{"compound": "fluorinated (-111) surface of monoclinic HfO2 with 18.3 F atoms per nm²", "system": "reaction Hf* + 4 F* + H(Me2amd)(g) → Hf vacancy + HfF3(Me2amd)(g) + HF(g) (Me2amd = N,N'-dimethylacetamidinate) at a top Hf atom (originally bonded to 6 F; already out on the surface, 6.3 Å from its lattice site), rebuilt surface, 1.31 nm² simulation cell", "method": "rev-vdW-DF2//r2SCAN+rVV10", "remark": "r2SCAN+rVV10 missed its lab check on which materials etch; the surface has many rebuilt forms, and lower ones may exist; the surface is metastable, as it has a lower form", "overall reaction energy per atom removed [eV]": 2.26}
{"compound": "CH3CH(CH3)NH* → CH3CH(CH3)N* + H* step on the (101) face of Al/Cu-terminated θ-CuAl2", "method": "rev-vdW-DF2", "breaking N-H bond distance at the TS [Å]": 1.53, "TS imaginary mode frequency with a frozen slab (absolute value) [cm⁻¹]": 1224, "net QTAIM charge on the adsorbate in the transition state [e]": -1.28, "zero-point energy correction to the forward activation energy [eV]": -0.22}
{"compound": "gaseous W(C2Me2)(CO)5", "system": "name: (2-butyne)pentacarbonyltungsten", "method": "binary-encounter-Bethe (BEB) theory on G0W0 levels//ωB97X-D3(BJ)", "remark": "not checked against measurements", "Maxwellian electron-impact ionization rate coefficient at Te = 2 eV [m³/s]": 1.6e-15, "Maxwellian electron-impact ionization rate coefficient at Te = 3 eV [m³/s]": 9.1e-15, "Maxwellian electron-impact ionization rate coefficient at Te = 5 eV [m³/s]": 4.7e-14, "Maxwellian electron-impact ionization rate coefficient at Te = 10 eV [m³/s]": 2.2e-13}
{"compound": "amorphous SiO2 with 4.1 OH per nm²", "system": "reaction (O)2BCl* + H2O → (O)2B(OH)* + HCl (co-reactant's ligand exchange; following O-H* + BCl3 → O-BCl2* + HCl and then O-H* + O-BCl2* → (O)2BCl* + HCl; the grafted B is bonded to two O of the surface), 1.45 nm² cell", "method": "r2SCAN+rVV10", "remark": "not checked against measurements; one patch of a glass that a learned potential made", "adsorption energy E_ads of the reactant (negative = exothermic) [eV]": -0.54, "energy of reaction ΔEr (reactants and products both separated) [eV]": -0.45, "E(separated products) − E(separated reactants) at the best site found [eV]": -0.77, "energy of the adsorbed products relative to the separated reactants, prior to desorption [eV]": -0.79, "desorption energy of the gas-phase product [eV]": 0.33}
{"compound": "defect complex of an oxygen vacancy and an added sulfur atom near the a-SiO2/a-InGaZnO4 heterointerface", "system": "a-InGaZnO4 side of interface 1, d = 6.4 Å", "method": "DFT-HSE06", "remark": "one site in one model; this method missed its lab check", "a_iso (17O, atom with the most spin, q = +1) [MHz]": -99.3}
{"compound": "MgO", "system": "scandium incorporated on the magnesium sublattice, charge 0, spin 1/2, about D4h symmetry, nucleus: Mg with 6 O at 2.10 to 2.11 Å, 2.98 Å from the atom with the most spin, mean of 4 alike", "method": "DFT-HSE06", "remark": "the isotropic part lacks core polarization", "²⁵Mg A-tensor eigenvalue closest to zero [MHz]": 0.22, "intermediate-magnitude principal value of the ²⁵Mg hyperfine tensor [MHz]": 0.94, "²⁵Mg HFC principal component Aii (largest in magnitude) [MHz]": 0.94}
{"compound": "added bromine atom in amorphous MoN", "system": "in one cell, at the most stable site, with nearby atoms Mo 2.49, Mo 2.54, Mo 2.57, N 2.64, Mo 2.81, N 2.83, N 2.83, N 2.86 Å away, without zero-point energy", "method": "PBEsol on rescaled r2SCAN geometries", "remark": "not checked against measurements; the glass itself settled at a site, which makes this unsure; a most stable site has a host atom moved to another place, and a lower one may have been missed; a learned potential made the glass", "incorporation energy per atom at the most stable site (Br2 gas reference) [eV]": 0.01}
{"compound": "amorphous HfO2 surface with 6.7 OH groups per nm²", "system": "band of the O-H stretch of OH bonded to two Hf (one mode per cell) at the reacting site after the step O-H* + MoO2Cl2 → O-MoO2Cl* + HCl, simulation cell of 1.2 nm²", "method": "r2SCAN+rVV10", "remark": "not checked against measurements; one small patch, and a learned potential made the glass; the product may have lower forms", "IR intensity per cell with the field normal to the surface [km/mol]": 24}
{"compound": "adsorbed Al monomer on ML 1T-HfS2", "method": "DFT-PBEsol", "remark": "the same calculation in r2SCAN+rVV10 missed its lab check on metal adatoms", "ΔE_ads from the free atom (negative = exothermic) [eV]": -2.856}
{"compound": "amorphous indium gallium oxide with an atomic In:Ga ratio of 1:5", "system": "12 In atoms, defect-free, melt-quenched sample 6", "method": "LAK on r2SCAN geometries", "remark": "such values missed their lab check, which had only other elements; a learned potential made the glass", "overall mean magnitude of the ¹¹⁵In NMR quadrupolar coupling C_Q [MHz]": 207, "average absolute ¹¹⁵In NQCC (C_Q) across the 5 sites bonded to 5 O atoms [MHz]": 239, "average absolute ¹¹⁵In NQCC (C_Q) across the 7 sites bonded to 6 O atoms [MHz]": 183}
{"compound": "amorphous phase of In-Ga-Zn-O with 3:1:1 cation stoichiometry", "system": "O atom (bonded to 1 In and 2 Ga; to 2 In and 2 Ga without the defect; 3.76 Å from the defect) at interstitial H (charge -1; as a hydroxyl; nearest metals Ga at 2.5 Å, In at 2.6 Å, In at 2.6 Å, Ga at 2.6 Å and In at 3.1 Å)", "method": "DFT-r2SCAN", "remark": "such values missed their lab check; a learned potential made the glass; metals trap two of the electrons, and in HSE06 such forms are almost never as stable as charge +1", "electric quadrupole coupling constant C_Q of the O-17 nucleus [MHz]": 5.20, "electric field gradient asymmetry parameter": 0.32}
{"compound": "beta-Si3N4", "space_group": "P6_3/m", "system": "mercury incorporated on the silicon sublattice, charge +1, spin 3/2, about C1 symmetry, nucleus: Si with 4 N at 1.71 to 1.74 Å, 1.74 Å from the atom with the most spin, the higher in isotropic coupling's size of 2 such", "method": "r2SCAN on HSE06 geometries", "remark": "the ground state is unsure; the isotropic part lacks core polarization", "Fermi-contact hyperfine coupling a for silicon-29 [MHz]": 9.41, "²⁹Si dipolar hyperfine coupling T (A∥ = a_iso + 2T) [MHz]": -0.09}
{"compound": "an adatom of F on free-standing monolayer WS2 (2H) under 4% biaxial tension", "method": "DFT-HSE06", "remark": "such sites, shapes and spins missed their lab check", "spin magnetic moment per supercell, charge state +1 [μ_B]": 0.0, "separation between the F atom and its closest neighbour, S, for q = +1 [Å]": 1.58, "h_F above the outer atomic plane (q = +1) [Å]": 1.37, "Bader charge of F for the defect in charge state +1 [e]": -0.68, "spin magnetic moment per supercell, charge state 0 [μ_B]": 1, "separation between the F atom and its closest neighbour, S, for q = 0 [Å]": 1.84}
{"compound": "amorphous phase of In-Ga-Zn-O with 1:1:4 cation stoichiometry", "system": "O atom (bonded to 2 Ga and 2 Zn; to 2 Ga and 1 Zn without the defect; 3.76 Å from the defect) at interstitial H (charge +1; as a hydroxyl; nearest metals Zn at 2.3 Å, Ga at 2.4 Å, Zn at 2.5 Å, Ga at 2.6 Å and Zn at 3.1 Å)", "method": "DFT-r2SCAN", "remark": "such values missed their lab check; a learned potential made the glass; includes a lasting rearrangement of the glass", "electric quadrupole coupling constant C_Q of the O-17 nucleus [MHz]": 4.34, "electric field gradient asymmetry parameter": 0.65}
{"compound": "IrSi", "space_group": "Pnma", "system": "gallium interstitial migration, b is the shortest and c the longest lattice vector", "method": "DFT-r2SCAN", "remark": "not checked against measurements", "migration barrier Em (∥ [010]) [eV]": 0.55, "migration barrier within the (100) plane [eV]": 1.20, "migration energy for three-dimensional diffusion [eV]": 1.51, "transition-state solution energy of Ga, highest saddle, vs. elemental bulk Ga [eV]": 2.49, "E_int − E_min, with E_int for the true interstitial and E_min for the lowest-energy form, on a host site [eV]": 0.42, "diffusion barrier between interstitial sites, excluding paths that rest on a host atom's site [eV]": 1.56}
{"compound": "Si DB with three C nearest neighbours near the interface of SiO2/4H-SiC, polar faces", "system": "0.8 Å into the 4H-SiC from interface 1, the Si face, (0001), of 4H-SiC against SiO2, total charge 0, reaction: Si-H + H′2 → Si-H′ + HH′", "method": "HISS", "remark": "one path at one site in one model; an end point may not be fully relaxed; the products have a lower arrangement; the same calculation in HSE06 missed its lab check", "backward barrier [eV]": 2.90}